DFT results

## rutile TiO2 in P42/mnm
r2SCAN meta-GGA results
OH adsorption free energy: 2.23 eV
overpotential for water oxidation to O₂: 1.07 V
ΔG_O* − ΔG_OH*: 2.30 eV
unsigned offset of the step free energy ΔG(OH → O) from 1.6 eV: 0.70 eV